DFT results

Compound	Symmetry	Method	Remark	Mean electron effective mass [m_e]
Ga2AlSb3	Cm, No. 8	PBEsol+D3	doubtful: the gap is so narrow that the bands may be inverted	0.02